First-principles data

With r2SCAN molecular dynamics, we obtain for one impact of a neutral 25 eV Ne atom on Br-terminated Si(100)-(2×1) (one Br per dimer atom) (incident along the surface normal, on a trajectory passing 0.93 Å from the Br atom 2.1 Å above the top and 0.70 Å from the Si atom at the top, substrate at 0 K, depth measured down from the topmost host atom, negative above it) (remark: one trajectory, not a mean) a potential energy change at 250.5 fs of 12.10 eV and a potential energy change at 586.5 fs of 7.89 eV.